DFT results

* AlNbN2 (R-3m), (11-20) surface, 8.7 Å film: DFT (r2SCAN) work function 3.36 eV
* Ge1 Si3 Ti2 (#5), (100) slab, t_film = 8.4 Å: DFT (LDA) work function 4.45 eV
* Ta2NbCN2 (Amm2), (010) surface, 13.8 Å film: DFT (PBEsol) work function 4.34 eV
* orthorhombic NiGe (Pnma), (001) surface, 11.5 Å film: DFT (PBEsol) work function 4.46 eV
* Ta-V compound Ta2V (#69), (001) slab, t_film = 13.3 Å: DFT (PBEsol) work function 4.88 eV
* Th-Ni-In compound ThNiIn (#189), (10-10) slab, t_film = 6.3 Å: r2SCAN+rVV10 work function 3.09 eV
* Li-Mg-Pb compound Li2MgPb (#194), (0001) slab, t_film = 8.6 Å: RPBE (remark: doubtful: the k-mesh, or the interpolation on it, may be too coarse) work function 2.89 eV
* Ba2InBi (Amm2), (110) surface, 5.4 Å film: DFT (PBE) work function 2.89 eV
* beta-molybdenum disilicide (#180), (11-20) slab, t_film = 8.4 Å: DFT (PBEsol) work function 4.41 eV; vs experiment: MoSi2 (I4/mmm): work function = 4.73 eV
* GaAl5 (C2/m), (100) surface, 6.0 Å film: PBE+rVV10L work function 4.48 eV
* Bi1 S3 Sb1, neutral missing Sb atom in a sheet, supercell size: 20 atoms: PBE+D3 (remark: doubtful) work function 5.96 eV
* Ni (Fm-3m), (111) surface, 4.1 Å film: DFT (PBE) work function 5.01 eV; vs experiment: work function = 5.3 eV ((111) face)